Calculated properties

When TaNbC (P3m1) (P3m1 order with 50% unlike pairs) is calculated with GGA-PBEsol, the computed band gap is 0.00 eV.

We ran r²SCAN on alpha-tungsten monoboride (-3% strain along [110], no Poisson relaxation) and found that its mean distance to the nearest neighbour is 2.061 Å, its shortest distance from B to its first shell of neighbours is 1.864 Å and its longest distance from B to its first shell of neighbours is 1.864 Å.

We ran rev-vdW-DF2 on NiBr2 (P42/mnm) (remark: doubtful) and found that its lowest optical phonon at the zone centre (negative if imaginary) is 37.03 cm⁻¹.

When PbCd3Se2Te2 (Pm) is calculated with GGA-PBE, the volume is 35.3 Å³ per atom.